Simulation summary

crystal, system, functional, remark, chemical shift of the O K absorption edge onset vs. the same atom with the defect absent [eV], shift in the center of gravity of the O K-edge absorption relative to the same atom without the defect [eV]
amorphous InGaZnO4, "O atom (neighbours Zn at 1.97 Å (which has 4 O), Zn at 1.98 Å (4 O), In at 2.09 Å (5 O), Zn at 2.27 Å (4 O); 2.37 Å from the defect) at an O vacancy (charge 0; the missing O was bonded to 1 In and 3 Zn; nearest metals Zn at 1.7 Å, Zn at 1.9 Å, In at 2.0 Å, Zn at 2.5 Å and Ga at 3.5 Å)", LAK with a full core hole on r2SCAN geometries, such values missed their lab check; a learned potential made the glass; it may ionize in a larger cell, -0.01, -0.54